Simulation summary

isolated system of one neutral barium atom and one neutral hafnium atom, lowest-lying state found, measured from the free-atom dissociation limit / scalar-relativistic ωB97M-V (remark: not checked against measurements; lacks spin-orbit coupling, which matters here) / interaction energy at a separation of 1.1 Å: 202.3 eV / interaction energy at a separation of 1.2 Å: 135.1 eV / interaction energy at a separation of 1.3 Å: 91.56 eV / interaction energy at a separation of 1.4 Å: 61.80 eV / interaction energy at a separation of 1.5 Å: 41.88 eV / interaction energy at a separation of 1.6 Å: 28.49 eV
isolated system of one neutral cobalt atom and one neutral molybdenum atom, lowest-lying state found, measured from the free-atom dissociation limit / scalar-relativistic PBE0 (remark: not checked against measurements) / interaction energy at a separation of 0.6 Å: 994.3 eV / interaction energy at a separation of 0.7 Å: 533.1 eV / interaction energy at a separation of 0.8 Å: 296.2 eV / interaction energy at a separation of 0.9 Å: 171.0 eV / interaction energy at a separation of 1 Å: 100.9 eV / interaction energy at a separation of 1.1 Å: 59.61 eV
isolated system of one neutral magnesium atom and one neutral zirconium atom, lowest-lying state found, measured from the free-atom dissociation limit / scalar-relativistic CCSD(T) (remark: not checked against measurements) / interaction energy at a separation of 2 Å: 3.412 eV / interaction energy at a separation of 2.2 Å: 1.742 eV / interaction energy at a separation of 2.6 Å: 0.361 eV
isolated system of one neutral nitrogen atom and one neutral iridium atom, lowest-lying state found, measured from the free-atom dissociation limit / scalar-relativistic LDA (remark: not checked against measurements; lacks spin-orbit coupling, which matters here) / interaction energy at a separation of 1.4 Å: -6.289 eV / interaction energy at a separation of 1.5 Å: -7.773 eV
an isolated pair of neutral Pd and Cd atoms, lowest electronic state found, relative to the separate atoms / scalar-relativistic Hartree-Fock (remark: not checked against measurements) / interaction energy at a separation of 0.35 Å: 8618.6 eV / interaction energy at a separation of 0.4 Å: 5924.2 eV / interaction energy at a separation of 0.45 Å: 4260.7 eV / interaction energy at a separation of 0.5 Å: 3163.2 eV / interaction energy at a separation of 0.6 Å: 1809.3 eV / interaction energy at a separation of 0.7 Å: 1032.5 eV
isolated system of one neutral fluorine atom and one neutral zirconium atom, lowest-lying state found, measured from the free-atom dissociation limit / scalar-relativistic Hartree-Fock (remark: not checked against measurements) / interaction energy at a separation of 1 Å: 47.58 eV / interaction energy at a separation of 1.1 Å: 28.21 eV / interaction energy at a separation of 1.2 Å: 15.94 eV / interaction energy at a separation of 1.3 Å: 7.855 eV / interaction energy at a separation of 1.4 Å: 2.578 eV / interaction energy at a separation of 1.5 Å: -0.766 eV
isolated system of one neutral titanium atom and one neutral palladium atom, lowest-lying state found, measured from the free-atom dissociation limit / scalar-relativistic ωB97M-V (remark: not checked against measurements) / interaction energy at a separation of 1.2 Å: 42.75 eV / interaction energy at a separation of 1.3 Å: 25.65 eV / interaction energy at a separation of 1.4 Å: 14.90 eV / interaction energy at a separation of 1.5 Å: 8.295 eV / interaction energy at a separation of 1.6 Å: 4.296 eV / interaction energy at a separation of 1.8 Å: 0.493 eV
isolated system of one neutral yttrium atom and one neutral rhenium atom, lowest-lying state found, measured from the free-atom dissociation limit / scalar-relativistic ωB97M-V (remark: not checked against measurements; lacks spin-orbit coupling, which matters here) / interaction energy at a separation of 1.1 Å: 136.8 eV / interaction energy at a separation of 1.2 Å: 84.21 eV / interaction energy at a separation of 1.3 Å: 51.45 eV / interaction energy at a separation of 1.4 Å: 30.85 eV / interaction energy at a separation of 1.5 Å: 17.98 eV / interaction energy at a separation of 1.6 Å: 10.12 eV
an isolated pair of neutral Cd and Ta atoms, lowest electronic state found, relative to the separate atoms / scalar-relativistic LDA (remark: not checked against measurements; lacks spin-orbit coupling, which matters here) / interaction energy at a separation of 1.1 Å: 160.9 eV / interaction energy at a separation of 1.2 Å: 103.7 eV / interaction energy at a separation of 1.3 Å: 67.59 eV / interaction energy at a separation of 1.4 Å: 44.33 eV / interaction energy at a separation of 1.5 Å: 29.20 eV / interaction energy at a separation of 1.6 Å: 19.28 eV
isolated system of one neutral iron atom and one neutral nickel atom, lowest-lying state found, measured from the free-atom dissociation limit / scalar-relativistic ωB97M-V (remark: not checked against measurements) / interaction energy at a separation of 1.2 Å: 24.62 eV / interaction energy at a separation of 1.3 Å: 15.12 eV / interaction energy at a separation of 1.4 Å: 8.826 eV / interaction energy at a separation of 1.5 Å: 4.830 eV / interaction energy at a separation of 1.6 Å: 2.405 eV / interaction energy at a separation of 1.8 Å: 0.150 eV
isolated system of one neutral iron atom and one neutral ruthenium atom, lowest-lying state found, measured from the free-atom dissociation limit / scalar-relativistic r²SCAN (remark: not checked against measurements) / interaction energy at a separation of 0.25 Å: 11574.1 eV / interaction energy at a separation of 0.3 Å: 7445.4 eV / interaction energy at a separation of 0.35 Å: 4991.1 eV / interaction energy at a separation of 0.4 Å: 3473.3 eV / interaction energy at a separation of 0.45 Å: 2478.0 eV / interaction energy at a separation of 0.5 Å: 1815.4 eV
isolated system of one neutral boron atom and one neutral krypton atom, lowest-lying state found, measured from the free-atom dissociation limit / scalar-relativistic r²SCAN (remark: not checked against measurements) / interaction energy at a separation of 2.6 Å: 0.100 eV / interaction energy at a separation of 2.8 Å: 0.029 eV / interaction energy at a separation of 3 Å: -0.003 eV
isolated system of one neutral antimony atom and one neutral xenon atom, lowest-lying state found, measured from the free-atom dissociation limit / scalar-relativistic LDA (remark: not checked against measurements) / interaction energy at a separation of 0.35 Å: 9871.9 eV / interaction energy at a separation of 0.4 Å: 6923.5 eV / interaction energy at a separation of 0.45 Å: 4983.9 eV / interaction energy at a separation of 0.5 Å: 3680.6 eV / interaction energy at a separation of 0.6 Å: 2060.4 eV / interaction energy at a separation of 0.7 Å: 1224.2 eV
an isolated pair of neutral He and Re atoms, lowest electronic state found, relative to the separate atoms / scalar-relativistic MP2 (remark: not checked against measurements) / interaction energy at a separation of 0.4 Å: 480.6 eV / interaction energy at a separation of 0.45 Å: 346.4 eV / interaction energy at a separation of 0.5 Å: 253.6 eV
isolated system of one neutral chlorine atom and one neutral technetium atom, lowest-lying state found, measured from the free-atom dissociation limit / scalar-relativistic PBE0 (remark: not checked against measurements) / interaction energy at a separation of 2 Å: -3.184 eV
an isolated pair of neutral Ru atoms, lowest electronic state found, relative to the separate atoms / scalar-relativistic Hartree-Fock (remark: not checked against measurements) / interaction energy at a separation of 1.3 Å: 41.72 eV / interaction energy at a separation of 1.4 Å: 25.38 eV / interaction energy at a separation of 1.5 Å: 15.95 eV / interaction energy at a separation of 1.6 Å: 10.76 eV / interaction energy at a separation of 1.8 Å: 6.262 eV / interaction energy at a separation of 2 Å: 3.376 eV